DFT results

| crystal | symmetry | case | theory | result | experimental value |
|---|---|---|---|---|---|
| ordered Mg0.8Zn0.2O | Immm | (0 0 1) face, thickness t = 22.1 Å | PBEsol+D3(BJ) | electron affinity 2.39 eV | - |
| Ni4MoV | C2/m | (1 0 0) face, thickness t = 4.2 Å | DFT (PBE) | mean distance to the nearest neighbour 2.454 Å; distance between the film's outermost nuclei 1.995 Å; shortest distance between two atoms 2.439 Å | - |
| wurtzite HgS | - | (10-10) face, thickness t = 14.4 Å | Stillinger-Weber (force field) | surface energy 0.57 J/m2 | - |
| NaLiAl2S4 | P3m1 | - | DFT (PBE) | volume 22.1 Å³/atom | - |
| ZrHf2Se4S2 | - | atomically thin sheet | DFT (PBEsol) | electron affinity 5.15 eV | - |
| rutile TiO2 | - | (1 0 0) face, thickness t = 7.0 Å | DFT (PBE) | surface energy 0.73 J/m2 | TiO2 (rutile, P42/mnm): mean surface energy 2.2 J/m² (calorimetry) |
| Ga3In3Sb2As4 | Cm | - | r2SCAN meta-GGA | volume 27.7 Å³/atom | - |
| WNbSe4 | P-6m2 | neutral point defect Nb_W, 24-atom cell, chemical potentials of the pure elements | PBE+D3(BJ) | defect formation energy -0.90 eV | - |